Calculated properties

Calculations on Ga2 Li2 S1 Se1 Te2 (P1, triclinic) with DFT (LDA) yield an enthalpy of formation of -0.79 eV per atom.
Calculations on Br2 Fr2 K2 O1 (I4/mmm, tetragonal) with DFT (LDA) (remark: doubtful: it includes the strain energy of another functional's geometry) yield an enthalpy of formation of -1.68 eV per atom.
Calculations on Pt1 S3 Se3 Zr2 (P3m1, trigonal) with SCAN+rVV10 yield an enthalpy of formation of -1.30 eV per atom.
With DFT-HSE06, we obtain for Mo2 Nb1 Se2 Te4 (P3m1, trigonal) (remark: doubtful: it includes the strain energy of another functional's geometry) an enthalpy of formation of -0.54 eV per atom.
With HSE06+D3(BJ), we obtain for Te2 Ti3 (I4/mmm, tetragonal) an enthalpy of formation of -0.66 eV per atom.
With DFT-r2SCAN, we obtain for Co1 Ge4 Pd1 (R-3m, rhombohedral) an enthalpy of formation of -0.08 eV per atom.
Calculations on ScZrRu2 (P4/mmm) with MACE-MPA-0 (machine-learned potential) yield an enthalpy of formation of -0.64 eV per atom.
Calculations on Hf1 Pd2 Pt1 (P4/mmm, tetragonal) with DFT (LDA) yield an enthalpy of formation of -1.00 eV per atom.
With DFT-PBEsol, we obtain for Mn2VO4 (C2/m) (remark: not the ground state) an enthalpy of formation of -1.69 eV per atom.
Calculations on Ca1 Cd1 O1 S1 (P63mc, hexagonal) with DFT-HSE06 yield an enthalpy of formation of -1.78 eV per atom.
With DFT-HSE06, we obtain for Rh1 Ru1 Zr2 (Fm-3m, cubic) (remark: doubtful: it includes the strain energy of another functional's geometry) an enthalpy of formation of -0.88 eV per atom.
With PET-MAD-S 1.6 (machine-learned potential), we obtain for Ag1 Te2 Y1 (P-3m1, trigonal) an enthalpy of formation of -1.10 eV per atom.
With r2SCAN+rVV10, we obtain for Ba1 Cd2 O3 (Immm, orthorhombic) an enthalpy of formation of -1.75 eV per atom.
Calculations on ZrTi3Zn4 (P4mm) with DFT-r2SCAN yield an enthalpy of formation of -0.17 eV per atom.
Calculations on InGa2AlN2Sb2 (Pm) with DFT-r2SCAN yield an enthalpy of formation of -0.12 eV per atom.
Calculations on Ga2 In1 N4 Sc1 (I-4, tetragonal) with RPA@r2SCAN yield an enthalpy of formation of -0.70 eV per atom.
Calculations on S1 Sc4 Se3 Te2 (R3m, rhombohedral) with r2SCAN+D3(BJ) yield an enthalpy of formation of -1.79 eV per atom.
With SevenNet-l3i5 (machine-learned potential), we obtain for Ni2 W3 (C2/m, monoclinic) an enthalpy of formation of 0.02 eV per atom.
With r2SCAN+D3(BJ), we obtain for Cs1 F4 Mg1 Rb1 (I4mm, tetragonal) an enthalpy of formation of -3.39 eV per atom.
Calculations on Ag1 Au1 Ni4 Pd2 Sn4 (Immm, orthorhombic) with BEEF-vdW yield an enthalpy of formation of -0.13 eV per atom.
Calculations on Al1 Ga2 V3 Zn6 (C2/m, monoclinic) with DFT-HSE06 yield an enthalpy of formation of -0.17 eV per atom.
Calculations on YLaAgCu (F-43m) with PET-OMat-S (machine-learned potential) yield an enthalpy of formation of -0.22 eV per atom.
Calculations on Ga1 In1 Y1 Zr1 (P4mm, tetragonal) with OFR2 yield an enthalpy of formation of -0.50 eV per atom.
Calculations on Ag1 Al1 Cu2 (P4/mmm, tetragonal) with DFT-PBEsol yield an enthalpy of formation of -0.10 eV per atom.